- reaction RuCp2* → Ru(Cp)* + (Cp)* on Ru(10-15) precovered with 11.8 H per nm², supercell area of 1.69 nm²: harmonic transition-state theory on r²SCAN+rVV10//rev-vdW-DF2 (remark: the same calculation in rev-vdW-DF2 missed its lab check on clean surfaces' barriers; may be too fast, as any rise to the separated fragments isn't counted) log10 of the reaction probability per collision from the gas (300 °C, if the layer doesn't block it) 0.0
- the reaction HCHO* → HCO* + H* on Mo(110) precovered with 6.2 I per nm², 1.12 nm² cell: harmonic transition-state theory on r²SCAN+rVV10//rev-vdW-DF2 (remark: the same calculation in rev-vdW-DF2 missed its lab check on clean surfaces' barriers; any barrier to entering the layer is left out) log10 of the reaction probability per collision from the gas (300 °C, if the layer doesn't block it) 0.0
- reaction Rh(EtCp)(cod)* → Rh(cyclo[CH2CH2CHCHCH2CHCHCH])(EtCp)* + H* on Rh(111) precovered with 1.3 (EtCp) per nm², 1.57 nm² cell, cod: 1,5-cyclooctadiene: harmonic transition-state theory on r²SCAN+rVV10//rev-vdW-DF2 (remark: the same calculation in rev-vdW-DF2 missed its lab check on clean surfaces' barriers; any barrier to entering the layer is left out; the slab's lower magnetic state isn't used; may be too fast, as any rise to the separated fragments isn't counted) log10 of the reaction probability per collision from the gas (300 °C, if the layer doesn't block it) 0.0
- HCOOH* → CHOH* + O* on Ir(111) with 2.5 Me-amd per nm², 1.61 nm² cell, Me-amd: N,N'-dimethylacetamidinate: harmonic transition-state theory on RPBE//rev-vdW-DF2 (remark: any barrier to entering the layer is left out) log10 of the reaction probability per collision from the gas (300 °C, if the layer doesn't block it) -17.1